Computed values

Crystal & Symmetry & Case & Functional & Remark & Conduction band minimum below the vacuum level [eV] & measured \\
\hline
hexagonal BN & #187 & 2D slab, 2L & r2SCAN & doubtful & 0.97 & BN (cubic, F-43m): electron affinity = -0.3 eV \\